formula, symmetry, system, functional, remark, result
WMoI4, Cmc21, (201) surface, DFT-r2SCAN, may be polar, surface energy 0.1 J/m²
aluminium antimonide (AlSb), #186, -, DD-RSH-CAM with spin-orbit coupling, -, "computed smallest vertical gap relative to the band gap Eg, both from DD-RSH-CAM 0.14 eV"